Calculated properties

We ran DFT-PBEsol on NiCoV₂Si₂ (space group P4̄m2, no. 115) and found that its volume is 13.1 Å^3/atom.